Calculated properties

KTaO3 in Pm-3m, -2.4% uniaxial strain along [001] by r²SCAN (remark: without LO-TO splitting) → top zone-centre optical mode 607 cm-1 [observed: unstrained KTaO3 (cubic perovskite, Pm-3m): highest zone-centre phonon = 838 cm⁻¹ (295 K, infrared reflectance)]